Calculated properties

[ωB97M-V/SMD//B3LYP-D4] the aqueous cleavage of the Hf-O bond of Hf(OH)3-OHf(OH)3 (a cluster model of HfO2) by OH⁻, 2 further explicit waters, etchant at 1 mol/L, hydrolysis (remark: this method missed its lab check; the metal has fewer neighbors than in many solids, so may react far more easily than its film; the metal may hold too few waters; ωB97M-V's barriers on metals are below measured ones; forms with a further bridge, which can be much lower, were left out): gas-phase electronic contribution to the activation free energy at 25 °C = 58.8 kJ/mol, implicit solvation term in ΔG‡ (25 °C) = -9.2 kJ/mol, ZPE correction to the activation free energy at 25 °C = 3.0 kJ/mol, ΔH_therm contribution to ΔG‡(25 °C) = -4.6 kJ/mol, entropic contribution (−TΔS‡) to the Gibbs free energy of activation at 25 °C = 9.1 kJ/mol